Task: estimate the DD-RSH-CAM result for Sr-site Rb (Rb_Sr) (6-fold site) in Sr₃SiO₅ (#130) (substitution level 1/12) (remark: doubtful).
Answer: total spin magnetic moment of the cell 1 μ_B

Task: estimate the r2SCAN result for a neutral Al monovacancy (V_Al) (site 4 of 4) in FeAl₅ (#11) (36-atom supercell).
Answer: average outward displacement of the defect's nearest neighbors -0.046 Å and displacement d_max of the most displaced host atom 0.226 Å

Q: What does r2SCAN give for the (11-20) surface of CaCu₂Al (#160) (d_slab = 10.4 Å)?
A: The mean distance to the closest neighbouring atom is 2.552 Å, the film thickness (nucleus to nucleus) is 8.431 Å and the closest atom–atom distance is 2.378 Å.

Task: estimate the PBEsol result for the (10-11) surface of SrAs₂O₆ (#193) (d_slab = 5.9 Å).
Answer: E_vac − E_VBM 7.10 eV

Task: estimate the r2SCAN result for a neutral Se monovacancy (V_Se) (next to 3 Cr) in Cr₃GaTiSe₈ (#160) (26-atom supercell).
Answer: total spin magnetic moment of the cell 19.9 μ_B and maximum site-projected spin moment 3.388 μ_B

Task: estimate the LDA result for Te-site As (As_Te) (next to 3 Sc) in Sc₂GeSb₂Te₇ (#164) (substitution level 1/21) (remark: doubtful: it includes the strain energy of another functional's geometry).
Answer: ΔE_sub 1.20 eV

Q: What does r2SCAN+rVV10 give for D022 TaAl₃ (#139)?
A: The density of states within about 0.4 eV of the Fermi energy is 0.165 states/eV per atom.

Q: What does PBEsol give for a neutral Sb vacancy in Y5Au2Sb (I4/mcm) (32-atom cell, from the pure elements)?
A: The formation energy is 3.90 eV.

Task: estimate the HISS result for a neutral Y monovacancy (V_Y) in Y₂CuGeBi (#194) (30-atom supercell).
Answer: density of states within about 0.4 eV of the Fermi energy 0.275 states/eV per atom

Q: What does HSE06 give for the (110) surface of Y₂ZnIn (#123) (d_slab = 7.6 Å) (remark: doubtful: it includes the strain energy of another functional's geometry)?
A: The surface formation energy is 1.08 J m⁻².

Task: estimate the r2SCAN result for Al₂Zr₂TeSe (#99).
Answer: volumetric mass density 5.571 g cm⁻³, mean distance to the closest neighbouring atom 2.688 Å, Te–neighbour distance averaged over the 9 closest atoms 3.063 Å and Se–neighbour distance averaged over the 9 closest atoms 3.024 Å

Task: estimate the r2SCAN result for the (100) surface of BaSe₂S (#113) (d_slab = 7.1 Å).
Answer: E_vac − E_VBM 5.37 eV